Q: What does PET-OMat-S (machine-learned potential) give for Nb_{Hf} in a sheet of BrHHfS (1 in 9)?
A: The ΔE_sub is 2.17 eV.

Task: estimate the DFT-r2SCAN result for Be substituting for Ge (site 1 of 2) in Pt2Ge (space group P31m) (1 in 9).
Answer: ΔE_sub -0.38 eV

Q: What does DFT-HSE06 give for Pb_{Ag} in AgLaO (space group No. 129) (1 in 8) (remark: doubtful: it includes the strain energy of another functional's geometry)?
A: The ΔE_sub is -0.18 eV.

Task: estimate the MACE-MPA-0 (machine-learned potential) result for Mn substituting for V in CaVB4 (space group P6/mmm) (1 in 4).
Answer: ΔE_sub 1.12 eV

Q: What does DFT-r2SCAN give for Pt_{Ag} in AgBiCa (space group No. 36) (1 in 8)?
A: The ΔE_sub is -0.40 eV.

Task: estimate the DFT-r2SCAN result for Bi_{Ta} in SnTa3 (space group No. 223) (1 in 24).
Answer: ΔE_sub 1.93 eV

Task: estimate the AM05 result for Cd_{Ga} in GaGe2Na5 (space group No. 11) (1 in 4) (remark: doubtful: it includes the strain energy of another functional's geometry).
Answer: ΔE_sub 0.67 eV

Q: What does DFT-r2SCAN give for In_{Zn} in F2Sr2Te2Zn (space group No. 115) (1 in 4)?
A: The ΔE_sub is 1.20 eV.